r2SCAN + SOC run on NaSr2SbBr8 in P2/m, #10 finished: r2SCAN gap with the coupling = 2.74 eV
r2SCAN+rVV10 run on CsBe2Cl5 in C2, #5 finished: quadrupole coupling size (Be) = 0.357 MHz, highest NQR line (Be) = 0.181 MHz
r2SCAN+U run on ScVO3 in R-3, #148 finished: electrons per atom (filled shells, Sc 3d) = 1.2, band centre from the valence band top (filled shells, Sc 3d) = -4.56 eV, electrons per atom (filled shells, V 3d) = 3.1, band centre from the valence band top (filled shells, V 3d) = -2.37 eV, electrons per atom (filled shells, O 2p) = 5.0, band centre from the valence band top (filled shells, O 2p) = -4.14 eV
r2SCAN run on Na2IrAgH6 in P-3m1, #164 finished: mean Bader basin volume (Na) = 10.1 Å³, mean Bader basin volume (Ir) = 19.0 Å³, mean Bader basin volume (Ag) = 30.0 Å³, mean Bader basin volume (H) = 9.2 Å³